DFT results

DD-r2SCAN run on α-quartz SiO2 (P3221), interstitial Ir, net spin 0 μB at charge -1 and 1 μB at charge -2, in a metastable form at charge -2 (remark: one vibration describes it poorly; such values missed their lab check) finished: Huang Rhys factor (charge -1, from the geometry of charge -2) = 61, effective phonon energy (charge -1, along the -1/-2 configuration coordinate) = 23 meV, effective phonon energy (charge -2, along the -1/-2 configuration coordinate) = 24 meV, emission width at 0 K (hole capture at charge -2) = 0.52 eV